Simulation summary

Calculations on a (010)-oriented Hf4 Pd1 Rh1 surface (space group Cmmm) (10.5 Å slab) with r2SCAN+SOC yield a DOS within ~0.2 eV of E_F of 1.162 states/eV per atom.
With GGA-PBEsol, we obtain for a (11-20)-oriented ordered Sr0.5Ca0.5AuGa surface (space group P-3m1) (4.6 Å slab) (remark: doubtful) a DOS within ~0.2 eV of E_F of 0.664 states/eV per atom.
With MS-PBEl, we obtain for the (001) surface of WCr (space group P4/nmm) (6.0 Å film) a DOS within ~0.2 eV of E_F of 1.243 states/eV per atom.
With HSE12, we obtain for the (110) surface of Nb4Mo (space group I4/m) (10.3 Å film) a DOS within ~0.2 eV of E_F of 0.696 states/eV per atom.
Calculations on a (010)-oriented Ti4 W1 surface (space group P2_1/m) (4.6 Å slab) with r²SCAN yield a DOS within ~0.2 eV of E_F of 1.720 states/eV per atom.
With vdW-DF3-opt2, we obtain for a (10-10)-oriented Al4 Ni1 Pt2 surface (space group R-3m) (6.0 Å slab) a DOS within ~0.2 eV of E_F of 0.427 states/eV per atom.
With GGA-PBEsol, we obtain for a (11-20)-oriented Mo4 Nb1 Ru2 Ti1 surface (space group R-3m) (6.6 Å slab) a DOS within ~0.2 eV of E_F of 1.187 states/eV per atom.
With GGA-PBEsol, we obtain for Br1 Cl1 Cu1 O2 Sr2 (space group I4mm) a DOS within ~0.2 eV of E_F of 0.124 states/eV per atom, a Hill shear modulus of 31.71 GPa, an isotropic Young's modulus in the Voigt–Reuss–Hill (VRH) scheme of 77.68 GPa, an elastic constant C11 of 143.3 GPa, an elastic constant C12 of 61.67 GPa and an elastic constant C13 of 25.82 GPa.
Calculations on Sc2CuS (space group Cmcm) with r²SCAN yield a DOS within ~0.2 eV of E_F of 0.493 states/eV per atom.
Calculations on a (10-10)-oriented Ga3 Ge2 Mg3 Pt1 surface (space group P-62m) (5.8 Å slab) with GGA-PBEsol yield a DOS within ~0.2 eV of E_F of 0.375 states/eV per atom.
Calculations on a (100)-oriented Pd5 Sn1 surface (space group Cmmm) (8.0 Å slab) with LDA yield a DOS within ~0.2 eV of E_F of 0.852 states/eV per atom.
Calculations on a (101)-oriented Cu4 Ge4 Ta5 surface (space group I4/m) (6.9 Å slab) with HSE12s yield a DOS within ~0.2 eV of E_F of 0.373 states/eV per atom.